Calculated properties

Calculations on the initial uptake of tetrakis(dimethylamido)hafnium with no inhibitor on bare TiC(100) vs. a-HfO2, σ(OH) = 6.7 nm⁻² (at 10 Pa precursor) with transition-state theory on optB88-vdW//r2SCAN+rVV10 (no better than guessing on published processes) (remark: r2SCAN+rVV10 missed its lab check on sticking probabilities; first steps on ideal surfaces, not a film's selectivity; one patch of a glass that a learned potential made; this approach missed its lab check on selectivity; uptake on TiC(100) may be too high) yield a log₁₀(r(TiC(100))/r(HfO2)), T = 150 °C of 0.0.